Simulation summary

Bi2Se3 in #15; PBE+D3(BJ); volumetric mass density 7.838 g/cc; average nearest-neighbor distance 2.796 Å; length of lattice vector a 10.69 Å; lattice constant b 7.463 Å; c 7.337 Å; β (conventional cell) 108.6 °; vs experimental value: Bi2Se3 (tetradymite, R-3m): density = 7.51 g/cm³